amorphous In-Ga oxide (In:Ga = 3:1), O atom (bonded to 3 In and 1 Ga; 2.67 Å from the defect) at an O vacancy holding one H (charge +1; as H on metal; the missing O was bonded to 3 In and 1 Ga; nearest metals In at 2.1 Å, In at 2.1 Å, Ga at 2.4 Å, In at 2.6 Å and In at 3.6 Å) / r2SCAN meta-GGA (remark: such values missed their lab check; a learned potential made the glass) / quadrupole coupling C_Q of ¹⁷O: 4.58 MHz / field-gradient asymmetry η: 0.17
indium gallium oxide (amorphous, 2 In per 1 Ga), O atom (bonded to 2 In and 2 Ga; 2.55 Å from the defect) at an O vacancy (charge 0; the missing O was bonded to 2 In and 2 Ga; nearest metals In at 1.7 Å, Ga at 1.7 Å, In at 2.1 Å, Ga at 2.9 Å and Ga at 3.6 Å) / LAK on r2SCAN geometries (remark: such values missed their lab check; a learned potential made the glass; includes a lasting rearrangement of the glass) / quadrupole coupling C_Q of ¹⁷O: 0.80 MHz
amorphous In-Ga-Zn-O (In:Ga:Zn = 2:1:2), O atom (neighbours Zn at 1.95 Å (which has 4 O), Ga at 2.02 Å (4 O), In at 2.18 Å (5 O), Zn at 2.23 Å (4 O); 2.81 Å from the defect) at an O vacancy holding one H (charge +1; as H on metal; the missing O was bonded to 1 Ga and 3 Zn; nearest metals Zn at 2.0 Å, Zn at 2.2 Å, Ga at 2.3 Å, Zn at 2.7 Å and Zn at 3.3 Å) / r2SCAN meta-GGA (remark: such values missed their lab check; a learned potential made the glass) / quadrupole coupling C_Q of ¹⁷O: 3.86 MHz / field-gradient asymmetry η: 0.67
indium zinc oxide (amorphous, 2 In per 1 Zn), O atom (neighbours Zn at 2.04 Å (which has 4 O), In at 2.15 Å (6 O), In at 2.17 Å (5 O), In at 2.42 Å (6 O); 3.99 Å from the defect) at an O vacancy holding one H (charge +1; as H on metal; the missing O was bonded to 3 In; nearest metals In at 2.1 Å, In at 2.2 Å, In at 2.5 Å, Zn at 3.1 Å and Zn at 3.1 Å) / HSE06 on r2SCAN geometries (remark: such values missed their lab check; a learned potential made the glass) / quadrupole coupling C_Q of ¹⁷O: 1.63 MHz / field-gradient asymmetry η: 0.89
amorphous In-Ga-Zn-O (In:Ga:Zn = 1:1:2), O atom (bonded to 2 Ga and 1 Zn; 3.10 Å from the defect) at an O vacancy (charge +2; the missing O was bonded to 4 Zn; nearest metals Zn at 2.2 Å, Zn at 2.5 Å, Zn at 2.6 Å, Ga at 3.3 Å and Ga at 3.6 Å) / HSE06 on r2SCAN geometries (remark: such values missed their lab check; a learned potential made the glass) / quadrupole coupling C_Q of ¹⁷O: 5.63 MHz
gallium zinc oxide (amorphous, 5 Ga per 1 Zn), O atom (bonded to 3 Ga and 1 Zn; to 2 Ga and 1 Zn without the defect; 2.22 Å from the defect) at an O vacancy holding one H (charge +1; as H on metal; the missing O was bonded to 3 Ga; nearest metals Ga at 1.6 Å, Ga at 1.9 Å, Ga at 2.3 Å, Ga at 3.2 Å and Ga at 3.6 Å) / LAK on r2SCAN geometries (remark: such values missed their lab check; a learned potential made the glass; includes a lasting rearrangement of the glass) / quadrupole coupling C_Q of ¹⁷O: 4.00 MHz
amorphous In-Ga-Zn-O (In:Ga:Zn = 1:4:1), O atom (bonded to 3 Ga at 1.84 to 2.01 Å), melt-quench model no. 3, without defects / r2SCAN meta-GGA (remark: such values missed their lab check; a learned potential made the glass; the sign means little, as η is near 1) / quadrupole coupling C_Q of ¹⁷O: -3.34 MHz / field-gradient asymmetry η: 0.95
amorphous InGaZnO4 of low density (5.53 g/cm³), O atom (bonded to 1 Ga and 2 Zn; 2.64 Å from the defect) at an O vacancy with one H 2.2 Å away (charge -1; as H on metal; the missing O was bonded to 2 In and 1 Ga; the metals nearest to the vacant site are In at 1.4 Å, In at 1.9 Å, Ga at 2.9 Å, Zn at 3.0 Å and Ga at 3.1 Å) / HSE06 on r2SCAN geometries (remark: such values missed their lab check; a learned potential made the glass; it may ionize in a larger cell; metals trap two of the electrons, and in HSE06 such forms are almost never as stable as charge +1) / quadrupole coupling C_Q of ¹⁷O: 5.29 MHz
amorphous In-Ga-Zn-O (In:Ga:Zn = 10:1:1), O atom (bonded to 2 In and 1 Ga at 1.89 to 2.19 Å), melt-quench model no. 5, without defects / r2SCAN meta-GGA (remark: such values missed their lab check; a learned potential made the glass) / quadrupole coupling C_Q of ¹⁷O: 4.97 MHz / field-gradient asymmetry η: 0.38
amorphous In-Ga-Zn oxide (In:Ga:Zn = 2:1:3), O atom (bonded to 2 In and 2 Zn; to 1 In and 2 Zn without the defect; 3.24 Å from the defect) at an O vacancy (charge +2; the missing O was bonded to 3 In and 1 Zn; nearest metals In at 2.1 Å, In at 2.4 Å, In at 2.7 Å, Zn at 2.8 Å and Zn at 3.4 Å) / r2SCAN meta-GGA (remark: such values missed their lab check; a learned potential made the glass; includes a lasting rearrangement of the glass) / quadrupole coupling C_Q of ¹⁷O: 1.80 MHz / field-gradient asymmetry η: 0.39
amorphous In-Ga-Zn oxide (In:Ga:Zn = 3:2:1), O atom (bonded to 2 Ga and 1 Zn; 3.67 Å from the defect) at interstitial H (charge +1; as a hydroxyl; nearest metals Ga at 2.4 Å, Zn at 2.5 Å, Ga at 2.8 Å, Zn at 2.9 Å and Ga at 3.1 Å) / LAK on r2SCAN geometries (remark: such values missed their lab check; a learned potential made the glass) / quadrupole coupling C_Q of ¹⁷O: 5.13 MHz
amorphous In-Ga-Zn-O (In:Ga:Zn = 1:3:6), O atom (bonded to 4 Zn at 1.91 to 1.98 Å), melt-quench model no. 8, without defects / HSE06 on r2SCAN geometries (remark: such values missed their lab check; a learned potential made the glass) / quadrupole coupling C_Q of ¹⁷O: 1.30 MHz
indium zinc oxide (amorphous, 1 In per 3 Zn), O atom (bonded to 2 In and 2 Zn; 3.22 Å from the defect) at interstitial H (charge +1; as a hydroxyl; nearest metals Zn at 2.4 Å, Zn at 2.4 Å, Zn at 2.6 Å, In at 2.6 Å and In at 2.9 Å) / r2SCAN meta-GGA (remark: such values missed their lab check; a learned potential made the glass) / quadrupole coupling C_Q of ¹⁷O: -2.37 MHz / field-gradient asymmetry η: 0.50
amorphous In-Ga-Zn-O (In:Ga:Zn = 3:1:2), O atom (neighbours Ga at 1.88 Å (which has 5 O), Zn at 2.07 Å (5 O), In at 2.08 Å (5 O), Zn at 2.27 Å (5 O); 3.16 Å from the defect) at an O vacancy (charge +2; the missing O was bonded to 3 In; nearest metals In at 2.5 Å, In at 2.6 Å, In at 3.0 Å, Zn at 3.2 Å and Zn at 3.4 Å) / HSE06 on r2SCAN geometries (remark: such values missed their lab check; a learned potential made the glass) / quadrupole coupling C_Q of ¹⁷O: 3.62 MHz / field-gradient asymmetry η: 0.84
amorphous In-Ga-Zn oxide (In:Ga:Zn = 2:3:1), O atom (bonded to 2 In and 1 Ga; 3.56 Å from the defect) at interstitial H (charge -1; as H on metal; nearest metals Zn at 1.7 Å, Ga at 2.0 Å, In at 2.2 Å, In at 2.3 Å and Zn at 2.9 Å) / r2SCAN meta-GGA (remark: such values missed their lab check; a learned potential made the glass; usually not the lowest form at this charge) / quadrupole coupling C_Q of ¹⁷O: 3.68 MHz / field-gradient asymmetry η: 0.26
amorphous In2O3, O atom (bonded to 3 In; 3.14 Å from the defect) at interstitial H (charge +1; as a hydroxyl; nearest metals In at 2.6 Å, In at 2.7 Å, In at 2.8 Å, In at 2.9 Å and In at 2.9 Å) / HSE06 on r2SCAN geometries (remark: such values missed their lab check; a learned potential made the glass) / quadrupole coupling C_Q of ¹⁷O: 4.10 MHz